Simulation summary

Task: estimate the r2SCAN+rVV10 result for the reaction O-[C3H9Si]* + ZrCl4 → O-ZrCl3* + [C3H9Si]Cl at a full inhibitor layer of (dimethylamino)trimethylsilane (bound by SiMe3(NMe2) + H* → SiC3H9* + C2H7N; 2.5 per nm²), less one molecule per cell, on a-HfO$_2$ (6.7 OH/nm²) (in-plane cell area 1.19 nm²) (remark: one patch of a glass that a learned potential made).
Answer: Bader net atomic charge of the reacting O at the saddle point -1.31 e, Bader net atomic charge of the reacting Si at the saddle point 2.88 e, Bader net atomic charge of the reacting Zr at the saddle point 2.50 e and Bader net atomic charge of the reacting Cl at the saddle point -0.71 e

Task: estimate the r2SCAN+rVV10 result for the reaction O-[C8H11O2Si]* + MoCl5 → O-MoCl4* + [C8H11O2Si]Cl at a full inhibitor layer of trimethoxy(phenyl)silane (bound by SiPh(OMe)3 + H* → SiC8H11O2* + CH4O; 1.8 per nm²) on a-Al$_2$O$_3$ (7.2 OH/nm²) (in-plane cell area 1.11 nm²) (remark: an unconfirmed saddle; one patch of a glass that a learned potential made; the slab has a lower form).
Answer: Bader net atomic charge of the reacting O at the saddle point -1.01 e, Bader net atomic charge of the reacting Si at the saddle point 3.12 e, Bader net atomic charge of the reacting Mo at the saddle point 2.21 e and Bader net atomic charge of the reacting Cl at the saddle point -0.74 e

Task: estimate the r2SCAN+rVV10 result for the reaction C6H6N* + H* → aniline at a full inhibitor layer of aniline (bound by aniline + OH* → C6H6N* + H2O; 3.3 per nm²) on hydroxylated hexagonal La2O3(0001), with 10.0 OH per nm² (1.20 nm² cell) (remark: the slab has a lower form; the surface has many forms, and lower ones may exist).
Answer: Bader net atomic charge of the reacting O at the saddle point -1.34 e, Bader net atomic charge of the reacting H at the saddle point 0.51 e, Bader net atomic charge of the reacting N at the saddle point -1.27 e and Bader net atomic charge of the reacting C at the saddle point -0.08 e

Q: What does r2SCAN+rVV10 give for the reaction O-[C3H9Si]* + MoCl5 → O-MoCl4* + [C3H9Si]Cl at a full inhibitor layer of (dimethylamino)trimethylsilane (bound by SiMe3(NMe2) + H* → SiC3H9* + C2H7N; 2.3 per nm²), less one molecule per cell, on hydroxylated rutile SnO$_2$(110) surface, terminal OH density 4.7 nm⁻² and bridging OH density 4.7 nm⁻² (in-plane cell area 1.29 nm²) (remark: an unconfirmed saddle; sensitive to the slab's thickness)?
A: The Bader net atomic charge of the reacting O at the saddle point is -1.34 e, the Bader net atomic charge of the reacting Si at the saddle point is 2.93 e, the Bader net atomic charge of the reacting Mo at the saddle point is 2.13 e and the Bader net atomic charge of the reacting Cl at the saddle point is -0.60 e.

Task: estimate the r2SCAN+rVV10 result for the reaction C4H12NOSi* + H2 → C4H13NOSi + H* at a full inhibitor layer of bis(dimethylamino)dimethylsilane (bound by SiMe2(NMe2)2 + H* → SiC4H12N* + C2H7N; 1.9 per nm²) on disordered RuO$_2$ adlayer on Ru(0001) with surface OH coverage of 3.8 per nm² (model of native RuOx on Ru) (in-plane cell area 1.57 nm²) (remark: one patch of a glass that a learned potential made; the reference surface relaxed to a lower form; the surface rearranged as it relaxed).
Answer: Bader net atomic charge of the reacting O at the saddle point -1.32 e

Task: estimate the r2SCAN+rVV10 result for the reaction Ru(EtCp)* + H2 → RuH(EtCp)* + H* (with that H on an atom that held the fragment) on product state of O-H* + Ru(EtCp)(NC4H4) → O-Ru(EtCp)* + pyrrole on a-Ta$_2$O$_5$ at 4.7 OH nm⁻² (in-plane cell area 1.27 nm²) (remark: one patch of a glass that a learned potential made; the slab has a lower form).
Answer: Bader net atomic charge of the reacting O at the saddle point -1.32 e and Bader net atomic charge of the reacting Ru at the saddle point 0.69 e

Task: estimate the r2SCAN+rVV10 result for the reaction O-H* + HfCl4 → O-HfCl3* + HCl at a full inhibitor layer of (tert-butyl)(dimethylamino)dimethylsilane (bound by SiMe2(tBu)(NMe2) + H* → SiC6H15* + C2H7N; 2.1 per nm²), less one molecule per cell, on a-SiO$_2$ (4.1 OH/nm²) (in-plane cell area 1.45 nm²) (remark: one patch of a glass that a learned potential made; the slab has a lower form).
Answer: Bader net atomic charge of the reacting O at the saddle point -1.50 e, Bader net atomic charge of the reacting H at the saddle point 0.46 e, Bader net atomic charge of the reacting Hf at the saddle point 2.54 e and Bader net atomic charge of the reacting Cl at the saddle point -0.47 e

Task: estimate the r2SCAN+rVV10 result for the reaction O-[C6H11]* + MoCl5 → O-MoCl4* + [C6H11]Cl* at a full inhibitor layer of 3-hexyne (bound by hexyne + H* → C6H11*; 2.8 per nm²) on wurtzite CoO(0001) with 5.7 bridging OH per nm² (a model of native cobalt oxide) (in-plane cell area 1.40 nm²) (remark: an unconfirmed saddle; other bonds change too).
Answer: Bader net atomic charge of the reacting O at the saddle point -0.86 e, Bader net atomic charge of the reacting C at the saddle point 0.15 e, Bader net atomic charge of the reacting Mo at the saddle point 2.20 e and Bader net atomic charge of the reacting Cl at the saddle point -0.23 e

Q: What does r2SCAN+rVV10 give for the reaction [C2H5O]* + Ru(tmm)(CO)3 → [C2H5O]Ru(tmm)(CO)2* + CO (Ru(tmm)(CO)3 = tricarbonyl(trimethylenemethane)ruthenium) at a full inhibitor layer of ethanol (bound by EtOH + OH* → C2H5O* + H2O; 4.5 per nm²) on m-ZrO$_2$(-111) hydroxylated with 4.5 bridging OH nm⁻² (in-plane cell area 1.33 nm²) (remark: an unconfirmed saddle)?
A: The Bader net atomic charge of the reacting O at the saddle point is -1.24 e, the Bader net atomic charge of the reacting Ru at the saddle point is 0.83 e and the Bader net atomic charge of the reacting C at the saddle point is 1.14 e.

Task: estimate the r2SCAN+rVV10 result for the reaction C6H9* + H2O → hexyne + OH* at a full inhibitor layer of 3-hexyne (bound by hexyne → C6H9* + ½ H2; 3.0 per nm²) on clean Pt(111) (in-plane cell area 1.67 nm²).
Answer: Bader net atomic charge of the reacting O at the saddle point -1.05 e and Bader net atomic charge of the reacting H at the saddle point 0.42 e

Q: What does r2SCAN+rVV10 give for the reaction Ru(tmm)(CO)3 → Ru(tmm)(CO)2* + CO (Ru(tmm)(CO)3 = tricarbonyl(trimethylenemethane)ruthenium) at a full inhibitor layer of aniline (bound by aniline + OH* → C6H6N* + H2O; 4.3 per nm²), less one molecule per cell, on a-InGaZnO$_4$ (6.9 OH/nm²) (in-plane cell area 1.16 nm²) (remark: one patch of a glass that a learned potential made; the slab has a lower form)?
A: The Bader net atomic charge of the reacting O at the saddle point is -1.22 e, the Bader net atomic charge of the reacting Ru at the saddle point is 0.89 e and the Bader net atomic charge of the reacting C at the saddle point is 1.11 e.

Q: What does r2SCAN+rVV10 give for the reaction [C8H17O3P]H* + MoCl5 → [C8H17O3P]MoCl4* + HCl at a full inhibitor layer of octylphosphonic acid (bound by OctPO3H2 → PC8H18O3* + ½ H2; 5.0 per nm²), less one molecule per cell, on pristine TiN(100) (in-plane cell area 1.78 nm²) (remark: an unconfirmed saddle)?
A: The Bader net atomic charge of the reacting O at the saddle point is -1.48 e, the Bader net atomic charge of the reacting H at the saddle point is 0.56 e, the Bader net atomic charge of the reacting Mo at the saddle point is 1.69 e and the Bader net atomic charge of the reacting Cl at the saddle point is -0.63 e.